First-principles data

- amorphous indium-zinc oxide (1:3 In:Zn), Zn atom (neighbours O at 1.89, 1.90, 2.11 and 2.26 Å; nearest metal Zn at 2.85 Å; 3.63 Å from the defect) at interstitial H (charge +1; as a hydroxyl; nearest metals Zn at 2.1 Å, Zn at 2.4 Å, In at 2.6 Å, In at 2.7 Å and Zn at 2.7 Å): LAK ΔSCF on r2SCAN geometries (remark: not checked against measurements; a learned potential made the glass; includes a lasting rearrangement of the glass; without the cell's charged background, about 0.2 eV higher per unit of positive charge) core-level Zn 2p binding-energy shift (relative to its element's mean in the defect-free film) 0.66 eV
- polar orthorhombic (Pca21) Hf0.5Zr0.5O2 with Gd on 12.5% of the cation sites and compensating vacancies on 3.12% of the O sites, (111) film at +2% biaxial strain, one quasi-random Hf14Zr14Gd4O62 cell, single domain, axis 1 the long one and 3 along the polarization as counted from fluorite: DFT-r2SCAN (remark: not checked against measurements; the polar phase is strongly distorted; functionals disagree widely) piezoelectric constant d33,f of a clamped film (along its normal) 9.49 pm/V
- polar orthorhombic (Pca21) HfO2 with N on 9.38% of the anion sites and compensating vacancies on 4.69% of the O sites, Hf32O55N6 supercell, zero stress: DFT-HSE06 (remark: the polar phase is strongly distorted) mean static permittivity (at fixed strain) 23.3, static permittivity along the long axis a (at fixed strain) 20.1, static permittivity along b (at fixed strain) 22.3, static permittivity along the polar axis c (at fixed strain) 27.4
- w-Al0.75Sc0.25N:La with La at 16.7% of cation sites, (0001) film, +1% biaxial strain, one Al28Sc12La8N48 SQS: r2SCAN+rVV10 (remark: this method missed its lab check) electromechanical coupling kt² 14.7 %
- wurtzite CoO(0001) with 5.7 bridging OH per nm² (a model of cobalt's native oxide), reaction O-H* + Hf(NMe2)4 → O-Hf(NMe2)3* + HNMe2 (Hf(NMe2)4 = tetrakis(dimethylamido)hafnium) at a full inhibitor layer of acetic acid (bound by AcOH + OH* → C2H3O2* + H2O; 5.7 per nm²), less one molecule per cell,, 1.40 nm² cell, gas at 10 Pa: transition-state theory on r2SCAN+rVV10 (remark: not checked against measurements; with estimated vibrations) log10 of the net rate per site in s⁻¹, ignoring competing reactions (150 °C) -12.9, log10 of the net rate per site in s⁻¹, ignoring competing reactions (250 °C) -11.9, log10 of the net rate per site in s⁻¹, ignoring competing reactions (350 °C) -11.1
- gas-phase dissociative ionization e⁻ + AlHMeCl → AlHMe + Cl⁺ + 2 e⁻: B2GP-PLYP-D3(BJ)//ωB97X-D3(BJ) (remark: not checked against measurements) thermochemical threshold energy at 0 K 18.05 eV
- amorphous InGaZnO4 of low density (5.53 g/cm³), O atom (bonded to 2 In and 1 Ga; 3.54 Å from the defect) at interstitial H (charge +1; as a hydroxyl; nearest metals Ga at 2.5 Å, In at 2.7 Å, In at 2.7 Å, In at 2.8 Å and Zn at 3.1 Å): DFT-r2SCAN (remark: such values missed their lab check; a learned potential made the glass) quadrupole coupling C_Q of ¹⁷O 5.50 MHz, field-gradient asymmetry η 0.45
- IrCl3(a) + SiI3(a) → IrCl2(a) + SiClI3(a) step at the silicon-terminated (011) plane of IrSi (indexed with b < a < c): RPBE//rev-vdW-DF2 (remark: this method puts whole depositions too far uphill; a bond is so stretched that an adsorbate may be little more than its pieces) reaction energy (each species adsorbed separately) 0.60 eV